First-principles data

tetragonal CaCoN (P4_2/mmc, No. 131), j: 0.3, double counting: fixed, bands: pbesol, kelvin: 600 by PBEsol+DMFT at 600 K with J = 0.3 eV and a fixed double counting, paramagnetic → calculated paramagnetic-phase band gap from dynamical mean-field theory 0.0 eV, mass renormalisation factor within DMFT 1.90, Sommerfeld parameter γ per f.u. in dynamical mean-field theory (DMFT) 16.4 mJ/(mol K²), max. long-lived local moment mz (DMFT, PM phase) 0.47 Bohr magnetons, maximum instantaneous local moment along a single axis (DMFT) 1.40 Bohr magnetons
monoclinic SrCa2Fe6As6 (C2/m, No. 12) by r2SCAN+DMFT at 600 K with a fixed double counting, paramagnetic → calculated paramagnetic-phase band gap from dynamical mean-field theory 0.0 eV, maximum instantaneous local moment along a single axis (DMFT) 2.15 Bohr magnetons, max. long-lived local moment mz (DMFT, PM phase) 1.21 Bohr magnetons
tetragonal Co3Pd5 (P4/mmm, No. 123), double counting: fixed, kelvin: 600 by PBEsol+DMFT at 600 K with a fixed double counting, paramagnetic → calculated paramagnetic-phase band gap from dynamical mean-field theory 0.0 eV, max. long-lived local moment mz (DMFT, PM phase) 1.90 Bohr magnetons, maximum instantaneous local moment along a single axis (DMFT) 2.01 Bohr magnetons
monoclinic Fe3NS2 (C2, No. 5), double counting: fixed, bands: pbesol, kelvin: 600 by PBEsol+DMFT at 600 K with a fixed double counting, paramagnetic → calculated paramagnetic-phase band gap from dynamical mean-field theory 0.0 eV, max. long-lived local moment mz (DMFT, PM phase) 2.59 Bohr magnetons, maximum instantaneous local moment along a single axis (DMFT) 2.91 Bohr magnetons